aqueous-phase Ge–Cl scission of Ge(OH)3-Cl by the HF2⁻ ion, associative attack at 1 molar etchant, with 3 more water molecules included explicitly / LC-ωPBE-D3(BJ)/SMD//B3LYP-D4 (remark: this method missed its lab check; the change with temperature is unreliable) / log10 of the per-bond transition state theory rate in s⁻¹ at 80 °C in 1 M etchant 7.3
the aqueous cleavage of the Si-H bond of Si(OSiH3)3-H (a cluster model of silicon's native oxide) by acid hydrolysis with H3O⁺, 3 further explicit waters, etchant at 1 mol/L, associative path / ωB97M-V/C-PCM//B3LYP-D4 (remark: this method missed its lab check; the change with temperature is unreliable; probably too high, as the hydronium must stay beside the bond) / log10 of the per-bond transition state theory rate in s⁻¹ at 80 °C in 1 M etchant -11.5 / log10 of the per-bond transition state theory rate in s⁻¹ at 160 °C in 1 M etchant -9.1
the aqueous cleavage of the Si-N bond of Si(NH2)2(OH)-NHSiH3 (a cluster model of silicon nitride) by HF with HCl, 3 further explicit waters, etchant at 1 mol/L, its parts already together, associative path / r²SCAN-D4/SMD//B3LYP-D4 (remark: this method missed its lab check; the change with temperature is unreliable; probably overstates the barrier, as another protonated group would leave first; ωB97M-V's Si-N barriers are far below those from measured etch rates) / common logarithm of the transition-state theory (TST) rate per bond per second with 1 molar pre-associated etchant at 80 °C 8.0
the aqueous cleavage of the Ge-H bond of GeH3-H by F⁻, 3 further explicit waters, etchant at 1 mol/L, direct path with no adduct / r²SCAN-D4/SMD//B3LYP-D4 (remark: this method missed its lab check; the change with temperature is unreliable; ωB97M-V's barriers for Ge and SiGe are far above those from measured etch rates) / log10 of the per-bond transition state theory rate in s⁻¹ at 80 °C in 1 M etchant -10.8
aqueous Sn(OH)3-OSn(OH)3 + HF reaction (Sn–O cleavage, SnO2 cluster model), explicit solvation by 2 further H2O, 1 mol dm⁻³ etchant, mechanism in which the metal first coordinates the new ligand / LC-ωPBE-D3(BJ)/SMD//B3LYP-D4 (remark: this method missed its lab check; the change with temperature is unreliable; the metal has fewer neighbors than in many solids, so may react far more easily than its film; the metal may hold too few waters; ωB97M-V's barriers on metals are below measured ones; forms with a further bridge, which can be much lower, were left out) / log10 of the per-bond transition state theory rate in s⁻¹ at 80 °C in 1 M etchant 6.4
Si–Si bond scission by HF2⁻ in water for the silicon model cluster SiH2F–SiH3, associative attack at 1 molar etchant, with 3 more water molecules included explicitly / LC-ωPBE-D3(BJ)/SMD//B3LYP-D4 (remark: this method missed its lab check; the change with temperature is unreliable) / log10 of the per-bond transition state theory rate in s⁻¹ at 80 °C in 1 M etchant -1.1
OH⁻-induced Si–C bond scission in Si(CH3)2(OH)–CH3 (low-k OSG cluster model) in aqueous solution, explicit solvation by 3 extra waters, 1 molar etchant, direct channel, not via an adduct / r²SCAN-D4/SMD//B3LYP-D4 (remark: this method missed its lab check; the change with temperature is unreliable; B3LYP-D4 and ωB97M-V disagree, so the saddle may be misplaced) / log10 of the per-bond transition state theory rate in s⁻¹ at 80 °C in 1 M etchant -10.3
Si-N bond scission by aqueous HF in Si(OH)3-NH2 (a model cluster for Si3N4), associative attack at 1 molar etchant, with 3 more water molecules included explicitly / PBE0-D3(BJ)/SMD//B3LYP-D4 (remark: this method missed its lab check; the change with temperature is unreliable; ωB97M-V's Si-N barriers are far below those from measured etch rates) / log10 of the per-bond transition state theory rate in s⁻¹ at 80 °C in 1 M etchant 9.9